First-principles data

| formula | case | functional | remark | BE(C 1s) relative to the Fermi edge with single-line experimental calibration [eV] |
|---|---|---|---|---|
| uncovered (0001) face of ruthenium | C atom (bonded to H and 2 C, and to Ru of the surface; one of 3 alike) of intact adsorbed benzene, coverage = 0.99/nm2 | PBEsol ΔSCF on r2SCAN+rVV10 geometries | its lab check passed, but had no case like this | 284.31 |